the gas-phase dissociative ionization e⁻ + ZnH(hmds) → ZnH + hmds⁺ (rearranged) + 2 e⁻ (hmds: bis(trimethylsilyl)amido) was studied in r2SCAN-D4//ωB97X-D3(BJ) (remark: not checked against measurements), where its thermochemical threshold energy at 0 K equals 9.61 eV.
Within r2SCAN + one-dimensional multiphonon theory with HSE06 coupling, a lithium substitutional on indium (Li_In) in bixbyite indium sesquioxide (at the In site with 6 O neighbors (average distance 2.19 Å), spin moment 1 μB in the -1 charge state and 0 μB in the -2 charge state) (remark: one charge is never the lowest (negative U); the host also self-traps holes; from an extrapolated curve; near or past the s-wave limit, so it only shows fast capture; such values missed their lab check badly, and real capture can be far faster) is found to have a direct multiphonon capture cross-section at 300 K (hole capture at charge -2) of 7.6e-14 cm².
A Zn atom (bonded to 4 O; to 5 O without the defect; 2.11 Å from the defect) at an O vacancy (charge +2; the missing O was bonded to 1 In, 1 Ga and 2 Zn; nearest metals Zn at 2.1 Å, Zn at 2.1 Å, In at 2.4 Å, Ga at 2.6 Å and In at 3.0 Å) in amorphous In-Ga-Zn-O (In:Ga:Zn = 2:1:3) was studied in r2SCAN (remark: such values missed their lab check; a learned potential made the glass), where its quadrupole coupling C_Q of ⁶⁷Zn equals -25.4 MHz and its field-gradient asymmetry η equals 0.57.
An F atom (bonded to Si, and to Al of the surface; one of 2 alike) of intact adsorbed SiF4 on clean RuAl(110) (surface coverage 1.00 nm⁻²) was studied in r2SCAN ΔSCF on r2SCAN+rVV10 geometries (remark: its lab check passed, but had no case like this; partly dissociated, with a bond stretched by over 18%; at best metastable, as a reacted form is lower), where its core-level F 1s binding energy (from the Fermi level, calibrated to one measured line) equals 684.83 eV.
Within PBEsol, GeSbZr (P4/nmm, #129) (crystal structure from r2SCAN) is found to have a ballistic conductance per area (across the (001) plane) of 0.215 ×10¹⁵ S/m², a ballistic conductance per area (across the (100) plane) of 0.517 ×10¹⁵ S/m², a ballistic conductance per area (across the (110) plane) of 0.441 ×10¹⁵ S/m², a ballistic conductance per area (across the (101) plane) of 0.478 ×10¹⁵ S/m² and a ballistic conductance per area (across the (111) plane) of 0.433 ×10¹⁵ S/m².
the dissociation of adsorbed CH3NHCH into adsorbed CH3NHC and H on Mo(110) was studied in rev-vdW-DF2 (remark: not checked against measurements), where its reaction energy (each species adsorbed separately) equals -0.55 eV.
the reaction Ru(tmm)(CO)3(g) + 4 HCOOH(g) → Ru(s) + 11 CO(g) + 7 H2(g) (tmm: trimethylenemethane) was studied in CCSD(T) with measured sublimation enthalpies, where its reaction enthalpy at 298 K equals 6.95 eV.
Within rev-vdW-DF2 on r2SCAN+rVV10 geometries, the reaction As-Se + H2O → As-OH + H-Se of one molecule with one As-Se bond in amorphous As2Se3 (at one 2.5 Å bond picked as typical, with the attacked As bonded to 3 Se, and the leaving Se to 2 As at an angle of 88° to the bond) (remark: the same calculation in r2SCAN+rVV10 missed its lab check on reaction energies; a learned potential made the glass; the attacked bond doesn't fully break) is found to have a reaction energy (from the free gas and the empty glass, negative if favourable) of 0.75 eV.
the decomposition of the SiO adsorbate to O and Si adatoms on silicon-terminated tetragonal MoSi2(112) was studied in harmonic transition-state theory on r2SCAN+rVV10//rev-vdW-DF2 (remark: the same calculation in rev-vdW-DF2 missed its lab check on barriers), where its log10 of the backward rate constant in s⁻¹ (300 °C, per site at unit coverages) equals 4.9 and its log10 of the reaction probability per collision from the gas (300 °C) equals 0.0.
Within PBE0-D3(BJ) on r2SCAN+rVV10 geometries, one CH4 molecule in phosphosilicate glass (PSG) with P:Si = 1:8 (Si32P4O74 model) (site of lowest insertion energy in one supercell, nearest atom of the unperturbed glass 2.77 Å from its center, tightest contact H–O 2.48 Å) (remark: not checked against measurements; the glass is a bond-switching model) is found to have a solution energy (from the free gas, negative if bound) of -0.10 eV.
Within rev-vdW-DF2//r2SCAN+rVV10, the reaction SiH3CH3(g) → SiH2CH3* + H* (dissociative adsorption) at the two atoms of the upper terrace's last dimer (bare Si and bare Si) on clean Si(001)-(2×1) with rebonded SB steps (lateral cell area of 4.73 nm²) (remark: not checked against measurements; the steps were kept buckled, though a level form with spins is lower in some methods) is found to have a reaction energy (from the separated reactants to the product) of -1.98 eV.
molecular N2 trapped interstitially in an amorphous In/Ga/Zn oxide, In:Ga:Zn = 2:1:2 (site next to a void, relaxing at q = 0 to an N2 molecule with no N–metal bonds, Fermi level at the CBM, referenced to gas-phase N2) was studied in HISS (remark: a learned potential made the glass; not checked against measurements; without dispersion; one site in one model), where its formation energy (charge 0) equals 0.39 eV.
Within transition-state theory on r2SCAN+rVV10, MoO2Br2 adsorbed on a full inhibitor layer of bis(dimethylamino)dimethylsilane (bound by SiMe2(NMe2)2 + H* → SiC4H12N* + C2H7N; 2.1 per nm²), less one molecule per cell, on amorphous SiO2 with 4.1 OH per nm² (1.45 nm² cell) (remark: not checked against measurements; one patch of a glass that a learned potential made; the reference layer relaxed to a lower form; the slab has a lower form; with estimated vibrations) is found to have a Arrhenius activation energy of molecular desorption (400 °C) of 0.77 eV, a log10 of the prefactor of molecular desorption in s⁻¹ (400 °C) of 17.9, a log10 of the rate constant of molecular desorption in s⁻¹ (250 °C) of 10.4, a log10 of the rate constant of molecular desorption in s⁻¹ (400 °C) of 12.1 and a log10 of the rate constant of molecular desorption in s⁻¹ (550 °C) of 13.1.
A surface Al atom (bonded to 6 Ni and 2 Al, and to O of the adsorbate; 0.2 Å above the adsorbate-free surface's top heavy atom; one of 2 alike) beside intact adsorbed Ti(OMe)4 on bare NiAl(110) (coverage 1.08 per nm²) was studied in RPBE ΔSCF on r2SCAN+rVV10 geometries (remark: its lab check passed, but had no case like this), where its core-level Al 2p3/2 binding-energy shift (relative to the substrate's own line) equals 0.43 eV.
The carbon-carbon pair (C_O–C_Al) in α-aluminium oxide (charge -3, C1 symmetry, atom: one of the defect's two C, with 1 C and 3 Al as neighbours) was studied in r2SCAN, where its single-atom (Einstein) wavenumber (stiffest axis, with all other atoms held) equals 1426 cm-1, its single-atom (Einstein) wavenumber (middle axis, with all other atoms held) equals 638 cm-1 and its single-atom (Einstein) wavenumber (softest axis, with all other atoms held) equals 533 cm-1.
One H2O molecule in FSG (SiOF) with 7 at.% F (modeled as Si36F8O68) (in the ring of 7 Si and 7 O forming one cell's limiting constriction, whose centre lies 2.08 Å from the nearest atom of the undistorted network, shortest contact 2.17 Å for H···O) was studied in transition-state theory on r2SCAN+rVV10 (remark: not checked against measurements; the glass is a bond-switching model; one of the path's saddles is unconfirmed, so the barrier may be too low; uncertain by an order of magnitude or more; a real film may be far more permeable), where its log10 of the permeability in mol/(m s Pa) (that cell's, dilute gas, 200 °C) equals -16.0, its log10 of the permeability in mol/(m s Pa) (that cell's, dilute gas, 400 °C) equals -15.7 and its log10 of the permeability in mol/(m s Pa) (that cell's, dilute gas, 900 °C) equals -15.2.
a free-standing (011) film of 8 cation layers cut from polar orthorhombic (Pca21) Hf0.5Zr0.5O2 (polar axis c, Hf and Zr in alternate planes, with 1 × (3 O replaced by 2 N) on each face per 37 Å² cell) was studied in r2SCAN+rVV10 (remark: the same calculation in HSE06 missed its lab check; the k-mesh can miss a band edge), where its ionisation energy (from the bulk band edge, polarization's positive face) equals 6.41 eV and its ionisation energy (from the bulk band edge, polarization's negative face) equals 6.99 eV.
Within ωB97M-V//ωB97X-D3(BJ), gaseous AlCl(OH) (name: chloro(hydroxo)aluminium) is found to have a Al 3s share of the extra electron's orbital in the relaxed anion of 55 %, a Al 3p share of the extra electron's orbital in the relaxed anion of 20 %, a Cl 3p share of the extra electron's orbital in the relaxed anion of 11 %, a O 2p share of the extra electron's orbital in the relaxed anion of 4 %, a share of the extra electron's orbital in the relaxed anion that lies outside the free atoms' occupied shells of 6 % and a root-mean-square radius of the extra electron's orbital in the relaxed anion of 2.0 Å.
Within r2SCAN, KZrS2 (R-3m) (r2SCAN structure) (remark: the lattice has imaginary phonons at 295 K in one or more functionals) is found to have a product ρλ of resistivity and mean free path (constant mean free path, along a) of 13.7 ×10⁻¹⁶ Ω m², a product ρλ of resistivity and mean free path (constant mean free path, along c) of 226 ×10⁻¹⁶ Ω m² and a product ρλ of resistivity and mean free path (constant mean free path, from the conductivity's mean over directions) of 20.0 ×10⁻¹⁶ Ω m².
Within r2SCAN+rVV10//rev-vdW-DF2, a (110)-oriented surface of zirconium disilicide (Cmcm, #63) (outer planes as cut: Si/Si/Zr/Zr at depths of 0.0/0.7/1.2/2.0 Å, axes: 3.7 × 14.8 × 3.7 Å) (remark: not checked against measurements) is found to have a work function of 4.87 eV. Measurements on ZrSi2 (Cmcm) find a work function of 3.9 eV.
Within DD-RSH-CAM, an arsenic substitutional on magnesium (As_Mg) in rutile magnesium fluoride (P42/mnm, #136) (remark: the host's gap may be too wide) is found to have a transition level above valence band (-2/-3) of 12.07 eV and a transition level below conduction band (-2/-3) of 2.14 eV.
polar orthorhombic ZrO2 containing Ce on 12.5% of the cation sites in a planar arrangement, adjacent cation planes normal to the a axis being filled in turn (unstressed, Zr28Ce4O64 simulation cell, polarization switching of 32 f.u. along the lowest unconstrained path identified) was studied in HSE06 on r2SCAN+rVV10 geometries (remark: not checked against measurements), where its switching barrier equals 22.2 meV per formula unit.
Interstitial W in zinc-blende SiGe (F-43m) (an ordered alloy, net spin 1 μB at charge +1 and 0 μB at charge 0) was studied in HISS (remark: from an extrapolated curve; such barriers missed their lab check, and real ones can be far lower), where its classical capture barrier from the configuration-coordinate curves (hole capture at charge 0) equals 0.46 eV.
A Si atom (bonded to 4 O at 1.57 to 1.66 Å; bonded to the added O; 3.2 Å into the amorphous SiO2 from the interface) at a Si dangling bond (backed by three O) with added O (charge -1; 3.0 Å into the amorphous SiO2 from the interface) in a stack of SiO2 on Si(001) was studied in HSE06 (remark: one small model of the interface; a bond of the stack has broken), where its intrinsic-atomic-orbital (IAO) charge of Si (ground state) equals 1.82 e.
Within harmonic transition-state theory on RPBE//rev-vdW-DF2, the reaction Rh(acac)3* + O* → Rh(CH3C(O)CHC(CH2)O)(acac)2* + OH* on Rh(111) precovered with 5.1 O per nm² (1.57 nm² cell, acac: acetylacetonate) (remark: may be too fast, as any rise to the separated fragments isn't counted) is found to have a log10 of the forward rate constant in s⁻¹ (200 °C, per site at unit coverages) of 2.4, a log10 of the forward rate constant in s⁻¹ (300 °C, per site at unit coverages) of 4.3 and a log10 of the forward rate constant in s⁻¹ (400 °C, per site at unit coverages) of 5.7.
Within r2SCAN+rVV10, a threefold-coordinated Si with a dangling bond and three Si neighbours near the interface of SiO2 with Si0.75Ge0.25(001) pseudomorphically strained to Si (0.8 Å into the Si0.75Ge0.25 from interface 2, total charge 0, reaction: Si• + H2 → Si-H + H) (remark: one path at one site in one model; the released atom ends up bonded, not free; an end point may not be fully relaxed; the same calculation in HSE06 missed its lab check) is found to have an energy of the initial state relative to the neutral dangling bond alone and H2 in the gas of 0.16 eV, an energy of the transition state relative to the neutral dangling bond alone and H2 in the gas of 1.23 eV and a reaction energy from separated reactants to separated products of 1.26 eV.
Within r2SCAN+rVV10, lone Sn atom on a substrate-free pristine 1H-WSe2 single layer (at the top of the penetration barrier) is found to have a deformation energy of the sheet of 7.67 eV.
Within ωB97X-D3(BJ), an intermediate of the gas-phase ligand exchange Hf(N(CH3)2)4 + BH3 → HfH(N(CH3)2)3 + BH2N(CH3)2 (spin multiplicity 1, containing both the breaking and the forming bonds) is found to have a B-N distance (bond that the reaction forms) of 1.56 Å and a B-N Mayer bond order (bond that the reaction forms) of 0.82.
Within r2SCAN+SOC + Boltzmann transport with a constant relaxation time, tetratin triphosphide (R-3m, #166) (crystal structure from r2SCAN) (remark: the same calculation in r2SCAN missed its lab check on Hall coefficients for a constant mean free path; the mean Hall coefficient's sign depends on the scattering that is assumed) is found to have an ordinary weak-field Hall coefficient at 295 K (negative if electron-like) (field along a) of -2.30 ×10⁻¹⁰ m³/C, an ordinary weak-field Hall coefficient at 295 K (negative if electron-like) (field along c) of -3.70 ×10⁻¹⁰ m³/C and an ordinary weak-field Hall coefficient at 295 K (negative if electron-like) (averaged over directions) of -2.77 ×10⁻¹⁰ m³/C.
zincblende Al0.75Sc0.25N with 12.5% Zr and 4.17% charge-compensating vacancies on the cation sublattice (fully relaxed Al28Sc12Zr6N48 supercell, one special quasi-random structure) was studied in r2SCAN+rVV10, where its volume per cation site equals 24.08 Å³.
Within DLPNO-CCSD(T)/CBS//B3LYP-D4 plus ωB97M-V/SMD solvation with no outer waters, the ligand-exchange equilibrium [VO2(OH)2]⁻ + HF ⇌ [VO2F(OH)]⁻ + H2O in water (remark: not checked against measurements, and ωB97M-V/SMD's mean absolute error on binding constants is 8.1 log units; a large T1 diagnostic) is found to have a log10 of the equilibrium constant at 25 °C of 7.6.
the gas-phase dissociation InCl2(NEt2) → InCl2 + NEt2 was studied in ωB97M-V//ωB97X-D3(BJ) (remark: not checked against measurements), where its bond dissociation energy at 0 K equals 2.38 eV.